Calculated properties

When the reaction Ta((CH3)3CN)(N(CH3)2)(NH2)* + H* → Ta((CH3)3CN)(NH2)* + HN(CH3)2* on N-terminated ε-TaN(10-11) is calculated with rev-vdW-DF2 (remark: the saddle is only one stage's, and another may be higher; a much lower path may exist; DFT didn't follow the whole path), the Ta-N distance in the transition state (breaking bond) is 2.12 Å, the N-H distance in the transition state (forming bond) is 1.51 Å, the magnitude of the transition state's imaginary frequency (rigid slab) is 953 cm-1, the net Bader charge on the adsorbate in the transition state is 0.00 e and the zero-point correction to the forward barrier is -0.02 eV.